DFT results

r²SCAN+D3(BJ) run on C4H6I2N2Zn [Cmcm, orthorhombic], pressurized to 0.5 GPa finished: longest distance from H to its first shell of neighbours = 1.091 Å, change in volume = -4.884 %
HSE06+D3 run on C6H8N10O10 [P-1, triclinic], pressurized to 1.5 GPa finished: longest distance from H to its first shell of neighbours = 1.027 Å, change in volume = -7.007 %
HSE06+D3 run on C2H6Zn [P2_1/c, monoclinic], pressurized to 2 GPa finished: longest distance from H to its first shell of neighbours = 1.093 Å, change in volume = -15.49 %
r²SCAN+D3(BJ) run on C8H28F6N2O4V2 [P-1] finished: longest distance from H to its first shell of neighbours = 1.088 Å
HSE06+D3 run on C2H4N2Se2 [P2_1/c, monoclinic], pressurized to 2 GPa finished: longest distance from H to its first shell of neighbours = 1.086 Å, change in volume = -13.20 %
HSE06+D3 run on C14H14N4O4 [P-1, triclinic], pressurized to 0.5 GPa finished: longest distance from H to its first shell of neighbours = 1.093 Å, change in volume = -3.371 %
HSE06+D3 run on C10H8N6 [P2_1, monoclinic], pressurized to 1 GPa finished: longest distance from H to its first shell of neighbours = 1.083 Å, change in volume = -7.013 %
HSE06+D3 run on C10H5Cl2NO2 [P-1, triclinic], pressurized to 2 GPa finished: longest distance from H to its first shell of neighbours = 1.083 Å, change in volume = -11.87 %
HSE06+D3 run on C26H18Se2 [P-1, triclinic] finished: longest distance from H to its first shell of neighbours = 1.084 Å
HSE06+D3 run on C3H7PO2 [P-1], at 2 GPa finished: longest distance from H to its first shell of neighbours = 1.407 Å, change in volume = -15.35 %
r²SCAN+D3(BJ) run on C20H14N2S6 [P2_1/c, monoclinic], pressurized to 1.5 GPa finished: longest distance from H to its first shell of neighbours = 1.087 Å, change in volume = -8.091 %
rVV10 run on C10H14N4O3 [P-1, triclinic] finished: longest distance from H to its first shell of neighbours = 1.092 Å